Computed values

formula, symmetry, case, theory, remark, result
the gas-phase protolysis Nb(N(CH3)2)5 + HCOOH → Nb(N(CH3)2)4(HCOO) + HN(CH3)2, -, -, collision theory for hard spheres 5 Å across, "not checked against measurements; no saddle was found, and the real rate may be far lower", "log10 of an upper bound on the rate constant in cm³ molecule⁻¹ s⁻¹ (100 °C, high-pressure limit) -9.5; log10 of an upper bound on the rate constant in cm³ molecule⁻¹ s⁻¹ (200 °C, high-pressure limit) -9.4; log10 of an upper bound on the rate constant in cm³ molecule⁻¹ s⁻¹ (300 °C, high-pressure limit) -9.4; log10 of an upper bound on the rate constant in cm³ molecule⁻¹ s⁻¹ (400 °C, high-pressure limit) -9.3"
"third intermediate in the aqueous cleavage of the Si-Si bond of SiF2-Si on an edge of a ten-atom cage cut from silicon and capped with H, as on a (100) face (a cluster model of silicon) by F⁻ with NH4⁺", -, "3 further explicit waters, etchant at 1 mol/L, its parts already together, associative path; at this point: with the bond broken and a new group on the center", B3LYP-D4/C-PCM, -, Si-Si distance (bond to the leaving group) 4.578 Å; Si-O distance (new bond) 1.885 Å; angle between the new bond and the bond to the leaving group 35 degrees
shorted capacitor of polar (Pca21) Hf0.5Zr0.5O2 (001) on Ti-ended TiN(111) and under RuAl(110), -, "8 cation planes thick, ordered alloy, rock-salt TiN and CsCl-type RuAl strained to fit the film, abrupt single-domain model, polarization counted from cubic fluorite, polarized away from the top interface", HSE06 band edges on the r2SCAN+rVV10 line-up, this method missed its lab check; the film became distorted at an interface, electron barrier (interface that the polarization points away from) 1.94 eV; electron barrier (interface that the polarization points toward) 0.80 eV; hole barrier (interface that the polarization points away from) 3.78 eV; hole barrier (interface that the polarization points toward) 4.92 eV
Mo(CH3C(CH2)(CH3)N)((CH3)3CN) adsorbed on Si-terminated Mo5Si3(110), -, -, rev-vdW-DF2, -, net Bader charge on the adsorbate -2.02 e; work function change on adsorption (one adsorbate per 1.68 nm²) -0.91 eV; highest harmonic wavenumber of the adsorbate 3023 cm-1
TiSi2, Fddd, "Ar trapped at a vacancy of Si, Ar next to 5 Ti and 9 Si", PBEsol on rescaled r2SCAN geometries, "not checked against measurements; the small cell strains the interstitial, raising its energy", "binding energy of interstitial Ar to the vacancy (positive if they attract, without zero-point energy) 5.15 eV; binding energy of interstitial Ar to the vacancy (positive if they attract, with zero-point energy from r2SCAN) 5.15 eV"
gaseous MoCl5(NMe3), -, name: pentachloro(trimethylamine)molybdenum, G0W0@ωB97X-D3(BJ)//ωB97X-D3(BJ), not checked against measurements, "binding energy of occupied level 25 (counted from the highest, with levels of like energy grouped) 25.2 eV; binding energy of occupied level 26 (counted from the highest, with levels of like energy grouped) 29.8 eV"
"Mg- and Ta-codoped o-Hf0.5Zr0.5O2 (Pca2₁), Mg at 3.12% and Ta at 6.25% of the cation sublattice", -, "stress-free, one quasi-random Zr15Hf14Ta2MgO64 cell, single domain, axis 1 the long one and 3 along the polarization as counted from fluorite", r2SCAN+rVV10, not checked against measurements, "piezoelectric constant d33 -2.3 pm/V; piezoelectric constant d31 -3.1 pm/V; piezoelectric constant d32 -2.3 pm/V; piezoelectric constant d15 -2.9 pm/V; piezoelectric constant d24 7.7 pm/V; piezoelectric constant d33,f of a clamped film (along c) -3.97 pm/V"
"clean Si0.5Ge0.5(001)-(2×1), coherently strained to the Si lattice constant (−2.0%)", -, "reaction SiH3CH3(g) → SiH2CH3* + H* (dissociative adsorption; SiH2CH3 goes to the Ge atom and H to the Si atom) at the two atoms of one dimer (bare Si and bare Ge), 2.36 nm² cell", transition-state theory on rev-vdW-DF2//r2SCAN+rVV10, r2SCAN+rVV10 missed its lab check on barriers; one random arrangement of the alloy, "log10 of the rate constant of crossing the barrier in s⁻¹ (from the adsorbed state, 800 °C) 10.6; log10 of the rate constant of crossing the barrier in s⁻¹ (from the adsorbed state, 1000 °C) 11.0"